formula, system, functional, remark, quadrupole coupling constant C_Q of ¹¹⁵In [MHz]
amorphous InGaZnO4, "In atom (bonded to 5 O; 3.05 Å from the defect) at interstitial H (charge +1; as a hydroxyl; nearest metals Ga at 2.5 Å, Zn at 2.5 Å, Zn at 2.7 Å, Ga at 2.8 Å and Ga at 3.0 Å)", LAK on r²SCAN geometries, "such values missed their lab check, which had only other elements; a learned potential made the glass; includes a lasting rearrangement of the glass", 118